Calculated properties

At the r2SCAN meta-GGA level, an O atom (bonded to 2 In and 2 Zn; to 2 In and 1 Zn without the defect; 3.57 Å from the defect) at an O vacancy (charge +2; the missing O was bonded to 1 In, 1 Ga and 1 Zn; nearest metals Ga at 2.1 Å, In at 2.4 Å, Zn at 2.4 Å, Zn at 2.8 Å and In at 3.2 Å) in amorphous InGaZnO4 of low density (5.24 g/cm³) (remark: not checked against measurements; a learned potential made the glass; without the cell's charged background, about 0.2 eV higher per unit of positive charge; with the core hole its sign may differ) shows an initial-state contribution to the O 1s binding energy shift from the average over O atoms in the defect-free film of -0.17 eV and an O 1s binding energy shift without final-state effects, relative to the same atom in the absence of the defect of 0.20 eV.